Compound, Method, Remark, Reaction enthalpy ΔH_r at T = 298 K [kJ mol⁻¹]
gas-phase reaction MoCpMe(CO)3 + NH3 → MoCp(NH2)(CO)3 + CH4, r²SCAN-D4//PBE0-D3(BJ), not checked against measurements, -13.3